Simulation summary

formula & symmetry & case & method & result \\
\hline
V3Ti2C4(31-2) & C2/m & sites: 1 & RPA, on RPBE's structures & RPA adsorption energy of H -0.89 eV \\
AuCu3-type Pt3Lu & - & - & DFT-r2SCAN & elastic shear modulus 86 GPa; elastic modulus (E) 226 GPa \\
Li5Ni2CoMn2O10 & P1 & - & r2SCAN+U & elastic shear modulus 84 GPa; elastic modulus (E) 210 GPa \\
BeTaB & P-6m2 & - & DFT-r2SCAN & mass density 11.26 g/cm^3; energy relative to competing phases -82 meV atom⁻¹; E_coh per atom 6.71 eV/atom; electronic density of states at the Fermi level N(EF) 0.06 per eV per atom \\